intermetallic Rh₂AgZn₃ (P4/mmm) was studied in TM, where its density of states within about 0.4 eV of the Fermi energy equals 0.305 states/eV per atom. Within r2SCAN, AlB2-type plutonium diboride (remark: not the ground state) is found to have a density of states within about 0.4 eV of the Fermi energy of 0.878 states/eV per atom, a spin polarization near the Fermi level of 56.15 % and a maximum site-projected spin moment of 4.191 Bohr magnetons. Within HSE12s, Pb substituting for Ta in Ta2Nb3Ru5 (P2/m) (1 in 6) (remark: doubtful: the cells may differ in a second way, such as a distortion that only some of them made, so their differences needn't come from the stated change) is found to have a density of states within about 0.4 eV of the Fermi energy of 0.281 states/eV per atom. Within HSE06, Mg substituting for Si in Ta2Si (I4/mcm) (12.5% Mg) is found to have a density of states within about 0.4 eV of the Fermi energy of 0.448 states/eV per atom.